Calculated properties

1. α-quartz SiO2, nitrogen–nitrogen complex (N_O–N_O), charge -1, spin 1/2, about C1 symmetry, nucleus: O with 2 Si at 1.60 to 1.63 Å, 2.68 Å from the atom with the most spin: PBEsol on HSE06 geometries (remark: HSE06, which gave the structure, may spread the hole too far) ¹⁷O Fermi contact term -11.2 MHz, A_dip(¹⁷O) (A∥ = A_iso + 2A_dip) -4.33 MHz, quadrupolar coupling constant χ of oxygen-17 -4.95 MHz, integrated spin magnetization in the atom's Voronoi volume 0.026 electrons
2. bare (111) face of copper, reaction Ru(tmm)(CO)3 → Ru(CO)3* + tmm* (Ru(tmm)(CO)3 = tricarbonyl(trimethylenemethane)ruthenium) at a full inhibitor layer of butanethiol (bound by BuSH → C4H9S* + ½ H2; 6.1 per nm²), simulation cell cross-section 1.48 nm²: r2SCAN+rVV10 (remark: not checked against measurements; a surface atom is drawn up, over an unknown barrier; from a constrained structure, not a true saddle; its electronic state is in doubt) ΔE‡ relative to the separated reactants 4.68 eV, transition-state energy relative to the adsorbed state 4.99 eV, ΔE‡ shift of the TS level by the inhibitor (inhibited − uninhibited, best site on each) 5.22 eV
3. Al(CH3CH(CH2)CH3)3 adsorbed on Al-terminated θ-CuAl2(001) precovered with 2.7 CH3CH(CH2)CH3 per nm², cell cross-section 1.83 nm^2: rev-vdW-DF2 (remark: this method missed its lab check on clean surfaces; the layer rearranges into a higher form than its reference, and a lower one may exist; it may split as it lands; an adsorbed state may be short-lived; the search may have missed a lower arrangement of the layer) adsorption energy penalty vs. the clean surface (positive = weaker binding) 0.11 eV
4. amorphous HfO2 with 6.7 OH per nm², reaction C4H10O3P* + H* → BuPO3H2 at a full inhibitor layer of butylphosphonic acid (bound by BuPO3H2 + OH* → PC4H10O3* + H2O; 3.3 per nm²), 1.19 nm² cell: transition-state theory on r2SCAN+rVV10 (remark: this method missed its lab check on layers' densities and losses; an unconfirmed saddle; one patch of a glass that a learned potential made; other bonds change too; with estimated vibrations) Arrhenius activation energy Ea,f of the forward step, T = 250 °C 0.78 eV, log10 of the forward Arrhenius prefactor in s⁻¹ at 250 °C 13.8, log10 of the first-order rate constant of the forward reaction in s⁻¹ at 250 °C 6.3
5. rhombohedral LaAlO3, missing lanthanum atom (v_La), most stable configuration of each charge state: r²SCAN (remark: rough, as the host's stress is far from linear; not checked against measurements) V_rel (q = -3, EF = VBM) -0.2 Å³, Ω_rel for q = -3 with EF at the conduction-band minimum 2.6 Å³, strain derivative of the defect formation energy, dE_f/dε, for biaxial tension in the (001) plane, q = -3, EF at the VBM 54 meV/%, formation energy strain slope, uniaxial tension ∥ [100], q = -3, EF − E_VBM = 0 12 meV/%
6. aqueous cleavage of the Ge-O bond of Ge(OH)3-OH by H2O2 (keeping its O-O bond), 3 extra explicit H2O, [etchant] = 1 M, associative pathway: ωB97M-V/C-PCM//B3LYP-D4 (remark: this method missed its lab check) G_rel of the reactant complex (RC) at 25 °C, with the infinitely separated reactants set to zero 16.9 kJ mol⁻¹, Gibbs free energy of the first transition state (Ge-O bond formation and 2 H transfers) relative to the separated reactants at 25 °C 69.0 kJ mol⁻¹, Gibbs energy change from the separated reactants to the first intermediate (adduct) at 25 °C 51.8 kJ mol⁻¹, Gibbs free energy of the second intermediate (adduct) relative to the separated reactants at 25 °C 32.0 kJ mol⁻¹, G(TS3, Ge-O breaking) − ΣG(isolated reactants) at 25 °C 35.8 kJ mol⁻¹, Gibbs free energy of the product complex relative to the separated reactants at 25 °C 26.3 kJ mol⁻¹
7. the reaction CHCHCHCH* → CHCHCHC* + H* on Ru(0001): harmonic transition-state theory on rev-vdW-DF2 (remark: this method missed its lab check on barriers) base-10 logarithm of the forward reaction rate constant in s⁻¹ at 200 °C 11.6, base-10 logarithm of the forward reaction rate constant in s⁻¹ at 300 °C 11.9, base-10 logarithm of the forward reaction rate constant in s⁻¹ at 400 °C 12.1, common logarithm of the rate constant of the back reaction in s⁻¹ per site, at 300 °C and unit coverages 8.0
8. CuAu-type InGaAs2, iridium dopant on a gallium site (Ir_Ga), net spin moment: 1 μB for charge +1, 2 μB for charge 0: DD-r2SCAN + one-dimensional multiphonon theory with HSE06 coupling (remark: the spin is unsure; from an extrapolated curve; such values missed their lab check badly, and real capture can be far faster) σp (direct multiphonon, 300 K, q = 0) 2.6e-16 cm²
9. Al2O3, lattice O atom given an initial recoil energy, corundum-type, 4-fold Al coordination, 190-atom cell, T = 0 K, single 39.1 eV recoil event along [-0.23 1 -0.77 0.51], 55° from the vector to a bonded neighbor, aimed to pass 0.7 Å from the O atom 2.6 Å ahead: r2SCAN molecular dynamics displacement of the primary knock-on atom from its lattice site at 2.59 fs 0.56 Å, displacement of the primary knock-on atom from its lattice site at 3.63 fs 0.78 Å, displacement of the primary knock-on atom from its lattice site at 5.78 fs 1.20 Å, displacement of the primary knock-on atom from its lattice site at 8.7 fs 1.71 Å, displacement of the primary knock-on atom from its lattice site at 12.72 fs 2.32 Å, displacement of the primary knock-on atom from its lattice site at 18.25 fs 3.02 Å
10. bare (110) face of molybdenum, reaction MoO2Cl2 → MoOCl2* + O* at a full inhibitor layer of methanethiol (bound by MeSH → CH3S* + ½ H2; 7.8 per nm²), less one molecule per cell,, lateral cell area 1.54 nm², under 10 Pa of gas: transition-state theory on r2SCAN+rVV10 (remark: not checked against measurements; a higher saddle may lie on the way; the inhibitors move aside, over an unknown barrier; with estimated vibrations) log10(k_rev/s⁻¹) at 400 °C 11.2, log10 of the site-normalised forward rate (s⁻¹) at 400 °C, reverse step neglected 4.2
11. freestanding (001)-oriented Hf0.5Zr0.5O2 thin film 12 cation layers thick, cut from the ferroelectric orthorhombic Pca2_1 phase, c as the polar axis, Hf and Zr alternating plane by plane, 26 Å² slab cell with 1 × (F replacing O on its negative face plus F⁻ added on its positive face): r2SCAN+rVV10 (remark: not checked against measurements) bond length averaged over cation layer 7 counting inward from the face toward which the polarization points 2.140 Å, bond length averaged over cation layer 8 counting inward from the face toward which the polarization points 2.140 Å, bond length averaged over cation layer 9 counting inward from the face toward which the polarization points 2.140 Å, bond length averaged over cation layer 10 counting inward from the face toward which the polarization points 2.141 Å, bond length averaged over cation layer 11 counting inward from the face toward which the polarization points 2.141 Å, bond length averaged over cation layer 12 counting inward from the face toward which the polarization points 2.095 Å
12. gaseous Rh(acac)(C4H6)⁺, cation of: (acetylacetonato)(butadiene)rhodium: ωB97M-V//ωB97X-D3(BJ) ground state multiplicity M 2
13. Si0.75Ge0.25(001)-2×1 with Cl surface coverage, in-plane lattice constant fixed to that of Si (ε = −1.0%), reaction GeH4(g) + Cl* → H* + GeH3Cl(g) (exchange with a surface group; the two bonds swap partners) at a surface Si atom, periodic surface cell, 2.36 nm²: transition-state theory on ωB97M-V//r2SCAN+rVV10 with a CCSD(T) cluster correction (remark: not checked against measurements; one random arrangement of the alloy) log₁₀ of the rate of crossing the barrier from the gas, per free site, in s⁻¹, at p = 1 Torr and T = 400 °C -9.4, log₁₀ of the rate of crossing the barrier from the gas, per free site, in s⁻¹, at p = 1 Torr and T = 600 °C -6.5, log₁₀ of the rate of crossing the barrier from the gas, per free site, in s⁻¹, at p = 1 Torr and T = 800 °C -4.6, log₁₀ of the rate of crossing the barrier from the gas, per free site, in s⁻¹, at p = 1 Torr and T = 1000 °C -3.3
14. perovskite CaNiH3, r2SCAN-optimized geometry: HSE06 + Boltzmann transport with a constant mean free path (remark: the same calculation in r2SCAN missed its lab check) apparent carrier density 1/(e·abs(⟨RH⟩)) at 295 K 3.92 ×10²² cm⁻³, Hall mobility at 295 K divided by the mean free path in nm 1.17 cm²/(V s)
15. Ni/1H-WSe2 free-standing monolayer with a four-Se vacancy cluster made of two adjacent empty columns (one Ni atom): RPBE on r2SCAN+rVV10 geometries (remark: not checked against measurements; a trap on the path costs more to leave; assumes that the spin changes freely; leaving the opening costs more) through-sheet diffusion barrier from where the atom lands 1.30 eV
16. elementary step CF* -> C* + F* on the Ir(111) surface: harmonic transition-state theory on optB88-vdW//rev-vdW-DF2 (remark: the same calculation in rev-vdW-DF2 missed its lab check on barriers) base-10 logarithm of the forward reaction rate constant in s⁻¹ at 200 °C -3.2, base-10 logarithm of the forward reaction rate constant in s⁻¹ at 300 °C -0.3, base-10 logarithm of the forward reaction rate constant in s⁻¹ at 400 °C 1.7, common logarithm of the rate constant of the back reaction in s⁻¹ per site, at 300 °C and unit coverages 4.0
17. MnP-type NiSi in Pnma, Sn on Si's site: r²SCAN (remark: not checked against measurements) relaxation volume 9.8 Å³, slope of the defect formation energy versus biaxial strain in the (001) plane (tensile positive) -134 meV/%, dE_f/dε (uniaxial stress ∥ [100], tensile ε > 0) -43 meV/%
18. a-InGaZnO4 with an OH site density of 6.9 sites/nm², reaction O-H* + Ru(EtCp)2 → O-Ru(EtCp)* + EtCpH (Ru(EtCp)2 = bis(ethylcyclopentadienyl)ruthenium) at a full inhibitor layer of (dimethylamino)trimethylsilane (bound by SiMe3(NMe2) + H* → SiC3H9* + C2H7N; 3.4 per nm²), less one molecule per cell,, lateral cell area 1.16 nm², under 10 Pa of gas: transition-state theory on HSE06-D3(BJ)//r2SCAN+rVV10 (remark: not checked against measurements; one patch of a glass that a learned potential made; the slab has a lower form; with estimated vibrations) log10 of the net rate per site in s⁻¹ at 150 °C, ignoring competing reactions -45.2, log10 of the net rate per site in s⁻¹ at 250 °C, ignoring competing reactions -36.9, log10 of the net rate per site in s⁻¹ at 350 °C, ignoring competing reactions -31.2
19. bismuth-doped 4H-SiC (P6_3mc) containing 1.0×10²¹ cm⁻³ of substitutional Bi_Si (2.08% of that sublattice), ordered neutral k-site dopants, 4 C neighbors, undoped-host lattice (r2SCAN), site sym. 3m, w/o SOC: HSE06 on r2SCAN geometries (remark: not checked against measurements; another form is close in energy, and other methods may prefer it) doping-induced shift of the lowest sublevel of the split conduction band edge (majority spin) -0.768 eV, spectral weight of the lowest majority-spin level of the split conduction band minimum 10 %, 2nd-lowest majority-spin CBM sublevel shift (doped minus undoped) -0.071 eV, spectral weight of the second-lowest level into which the conduction band edge splits (majority spin) 64 %, shift on doping of the third-lowest level into which the conduction band edge splits (majority spin) 0.039 eV, spectral weight of the third-lowest level into which the conduction band edge splits (majority spin) 18 %
20. a-In–Ga–Zn–O with cation ratio In:Ga:Zn = 1:3:2, O atom (bonded to 1 In, 1 Ga and 2 Zn; 3.34 Å from the defect) at an O vacancy (charge 0; the missing O was bonded to 1 In, 1 Ga and 1 Zn; nearest metals Ga at 1.4 Å, Zn at 1.6 Å, In at 2.4 Å, Ga at 3.1 Å and In at 3.4 Å): HSE06 on r2SCAN geometries (remark: such values missed their lab check; a learned potential made the glass) ¹⁷O quadrupolar coupling constant C_Q -2.78 MHz
21. LuNi4B in P6/mmm, hexagonal, single-crystalline, specularity parameter p = 0, average over crystal orientations: RPBE + a Boltzmann size-effect model (remark: not checked against measurements; its bulk resistivity comes from a calculation that missed its lab check) square-wire resistivity at 295 K and 5 nm linewidth 61.6 uOhm cm, square-wire resistivity at 295 K and 10 nm linewidth 41.4 uOhm cm, square-wire resistivity at 295 K and 20 nm linewidth 31.1 uOhm cm, square-wire resistivity at 295 K and 50 nm linewidth 25.1 uOhm cm
22. Si(100)-(2×1):I with one I per dimer atom, etch step (*Si)2(*SiI)SiI + I2(g) → (*Si)(*SiI)SiI2 + *SiI (I2 breaking the Si-Si back bond), supercell cross-section 1.18 nm²: RPBE//r2SCAN+rVV10 (remark: r2SCAN+rVV10 missed its lab check on barriers; a higher saddle may lie on the way; a lower path may exist; includes the strain of a crowded layer) ΔE‡ relative to the adsorbed reactants 3.95 eV, saddle-point energy relative to the separated-reactant asymptote 3.97 eV, activation barrier in the backward direction from an intermediate 0.53 eV
23. clean RuAl(110) slab, Si atom (in ClSi; bonded to Cl, and to 2 Ru and Al of the surface) of reacted SiCl2 (split into ClSi (on Al and Ru) and Cl (on Al and Ru)), adsorbed at an areal density of 1.00/nm²: r2SCAN on r2SCAN+rVV10 geometries (remark: other products may be lower) initial-state Bader charge of Si (no core hole) 1.08 e, Bader charge of Si with the core hole (hole charge included) 0.13 e, ΔN_Bader of the adsorbate (core-hole state minus ground state, overestimates charge transfer) 1.72
24. amorphous In-Zn oxide (In:Zn = 1:1), In atom (neighbours O at 2.03, 2.11, 2.15, 2.27, 2.44 and 2.52 Å; nearest metal Zn at 3.27 Å; 2.04 Å from the defect) at an O vacancy (charge +2; the missing O was bonded to 3 In and 2 Zn; nearest metals In at 2.0 Å, In at 2.4 Å, Zn at 2.5 Å, Zn at 2.7 Å and In at 2.7 Å): HSE06 on r2SCAN geometries (remark: such values missed their lab check, which had only other elements; a learned potential made the glass) C_Q (e²qQ/h) of ¹¹⁵In -358 MHz, quadrupole asymmetry parameter η 0.60